{"compound": "monoclinic Cs₂U₂O₇", "space_group": "No. 12", "system": "CB electrons", "method": "r2SCAN + SOC", "remark": "The undoped crystal's own electrons and holes change the coefficient by 10 μV/K or more up to 10¹⁸ per cm³ at 900 K, and the second set's often at heavier doping and lower temperature too. Those values hang on the gap, and on giving electrons and holes the same relaxation time. r2SCAN usually makes a gap too narrow. HSE06 gives these bands a gap of 2.96 eV", "absolute Seebeck coefficient S(T = 600 K) at doping level N = 1e+18 cm⁻³ [uV/K]": -703, "absolute Seebeck coefficient S(T = 600 K) at doping level N = 1e+19 cm⁻³ [uV/K]": -504, "absolute Seebeck coefficient S(T = 600 K) at doping level N = 1e+20 cm⁻³ [uV/K]": -306, "absolute Seebeck coefficient S(T = 600 K) at doping level N = 1e+21 cm⁻³ [uV/K]": -108}